Computed values

## Si3Ge (P-4m2) with Pb on 3.12% of the Ge sites (3.8×10²⁰ cm⁻³), ordered alloy, periodic array of neutral dopants, at the undoped r2SCAN lattice, no spin-orbit coupling
TASK on r²SCAN geometries results
remark: not checked against measurements
dopant scattering strength for electrons 0.21 eV from the band edge at scattering vector 0.57 Å⁻¹, as rms matrix element times cell volume: 24 eV Å³

## ZnO (space group P6_3mc) doped with 5.9×10²⁰ cm⁻³ of Lu replacing 1.39% of the Zn atoms, periodic dopants in the neutral charge state, lattice vectors of the r2SCAN-relaxed undoped host, spin-orbit effects omitted
TASK on r²SCAN geometries results
remark: not checked against measurements
dopant scattering strength for electrons 0.54 eV from the band edge at scattering vector 0.40 Å⁻¹, as rms matrix element times cell volume: 45 eV Å³

## Zn$_2$SnO$_4$ (P$_{4122}$) with 12.5% of the Sn sites occupied by Ge (1.5×10²¹ cm⁻³), periodic dopants in the neutral charge state, lattice vectors of the r2SCAN-relaxed undoped host, spin-orbit effects omitted
r²SCAN results
remark: not checked against measurements
dopant scattering strength for electrons 1.69 eV from the band edge at scattering vector 0.81 Å⁻¹, as rms matrix element times cell volume: 12 eV Å³

## wurtzite CdSe (P63mc) with Al on 6.25% of the Cd sites (1.1×10²¹ cm⁻³), periodic array of neutral dopants, at the undoped r2SCAN+rVV10 lattice, no spin-orbit coupling
TASK on r²SCAN geometries results
remark: not checked against measurements
dopant scattering strength for electrons 0.98 eV from the band edge at scattering vector 0.45 Å⁻¹, as rms matrix element times cell volume: 96 eV Å³

## Re-doped 2H-MoTe$_2$ (P63/mmc) with 3.12% of Mo sites substituted (4.1×10²⁰ cm⁻³), bulk van der Waals crystal, ordered neutral dopants, lattice fixed at undoped-host r2SCAN+rVV10 values, mm2 (C2v) site, without spin-orbit coupling
LAK on r²SCAN+rVV10 geometries results
remark: not checked against measurements; another form is close in energy, and other methods may prefer it
dopant scattering strength for electrons 0.05 eV from the band edge at scattering vector 0.89 Å⁻¹, as rms matrix element times cell volume: 46 eV Å³

## α-Ga2O3 (R-3c) with F on 4.17% of the O sites (2.6×10²¹ cm⁻³), periodic array of neutral dopants, at the undoped r2SCAN lattice, no spin-orbit coupling
r²SCAN results
remark: not checked against measurements
dopant scattering strength for electrons 1.91 eV from the band edge at scattering vector 0.86 Å⁻¹, as rms matrix element times cell volume: 16 eV Å³

## rhombohedral InGaZnO$_4$ (R3m) with Sc substituting for 11.1% of the Ga (1.4×10²¹ dopants per cm³), crystalline, separate Ga and Zn layers, periodic dopants (q = 0), undoped r2SCAN cell, w/o SOC
LAK on r²SCAN geometries results
remark: not checked against measurements
dopant scattering strength for electrons 1.51 eV from the band edge at scattering vector 0.73 Å⁻¹, as rms matrix element times cell volume: 57 eV Å³

## Sc-doped InP (F-43m, 6.25% of In sites substituted, 1.2×10²¹ cm⁻³), ordered doping with neutral centers, lattice parameters constrained to undoped r2SCAN+rVV10 values, excluding spin-orbit coupling
LAK on r²SCAN geometries results
remark: not checked against measurements
dopant scattering strength for electrons 0.81 eV from the band edge at scattering vector 1.07 Å⁻¹, as rms matrix element times cell volume: 78 eV Å³